DFT results

- cobalt(II) selenide (CoSe) in P63/mmc, #194: hybrid DFT (HSE06) calculated band gap 0.00 eV
- ScAlN2 in P2/m: evGW@r2SCAN calculated band gap 2.39 eV
- Ba3SrHf4O12 in Amm2, +2.4% biaxial strain in the (001) plane: HSE12 calculated band gap 5.63 eV
- Ta2MoPt in Fm-3m, #225: LAK calculated band gap 0.00 eV
- CdBeZn2S4 in P3m1, #156, shear strain of +2.25% between the [1-100] and [0001] directions: rMGGAC (remark: doubtful: the differences between the cells may be largely numerical noise or rounding) calculated band gap 2.89 eV
- MgHg2Zn5S8 in P3m1, #156: hybrid DFT (HSE06) calculated band gap 1.72 eV
- CdHgTe2 in P-4m2, #115: hybrid DFT (HSE06) calculated band gap 0.68 eV
- rock-salt zinc telluride: hybrid DFT (HSE06) calculated band gap 0.00 eV; vs expt.: ZnTe (zinc blende, F-43m): band gap 2.25 eV